DFT results

At the transition-state theory on rev-vdW-DF2//r2SCAN+rVV10 level, HfI4 adsorbed on a full inhibitor layer of bis(dimethylamino)dimethylsilane (bound by SiMe2(NMe2)2 → SiC6H17N2* + ½ H2; 1.9 per nm²), less one molecule per cell, on clean Ru(0001) surface (cell footprint 1.57 nm², gas pressure set to 10 Pa) (remark: not checked against measurements; with estimated vibrations) shows a log10 θ_mol,eq (fractional, non-reactive) at 250 °C of 0.0.
At the transition-state theory on optB88-vdW//r2SCAN+rVV10 level, bis(acetylacetonato)dioxomolybdenum adsorbed on clean TiN (100) facet (cell footprint 1.78 nm², gas pressure set to 10 Pa) (remark: not checked against measurements; crowded by its periodic images; the adsorbed molecule has a nearly broken bond) shows a log10 θ_mol,eq (fractional, non-reactive) at 250 °C of 0.0.
According to transition-state theory on ωB97M-V//r2SCAN+rVV10, tetrakis(dimethylamido)hafnium adsorbed on a full inhibitor layer of CF3C2H4SH (bound by CF3C2H4SH + OH* → C3H4SF3* + H2O; 3.3 per nm²) on a-HfO2 (6.7 OH/nm²) (cell footprint 1.19 nm², gas pressure set to 10 Pa) (remark: not checked against measurements; one patch of a glass that a learned potential made; with estimated vibrations) has a log10 θ_mol,eq (fractional, non-reactive) at 250 °C of -7.5.
According to transition-state theory on rev-vdW-DF2//r2SCAN+rVV10, (cyclopentadienyl)tris(dimethylamido)zirconium adsorbed on a full inhibitor layer of aniline (bound by aniline → C6H6N* + ½ H2; 2.7 per nm²), less one molecule per cell, on clean W(110) surface (cell footprint 1.48 nm², gas pressure set to 10 Pa) (remark: not checked against measurements; with estimated vibrations) has a log10 θ_mol,eq (fractional, non-reactive) at 250 °C of -5.3.
According to transition-state theory on HSE06-D3(BJ)//r2SCAN+rVV10, tricarbonyl(trimethylenemethane)ruthenium adsorbed on a full inhibitor layer of benzoic acid (bound by PhCOOH + OH* → C7H5O2* + H2O; 3.4 per nm²) on amorphous SiO2 with 4.1 OH per nm² (1.45 nm² cell, gas at 10 Pa) (remark: not checked against measurements; one patch of a glass that a learned potential made; the slab has a lower form; with estimated vibrations) has a log10 θ_mol,eq (fractional, non-reactive) at 250 °C of -9.0.
According to transition-state theory on r2SCAN+rVV10, RuO4 adsorbed on a full inhibitor layer of butyltrihydroxysilane (bound by Si(nBu)(OH)3 → SiC4H11O3* + ½ H2; 5.4 per nm²) on bare Cu(111) (1.48 nm² cell, gas at 10 Pa) (remark: not checked against measurements; the reference layer relaxed to a lower form; with estimated vibrations) has a log10 θ_mol,eq (fractional, non-reactive) at 250 °C of -6.7.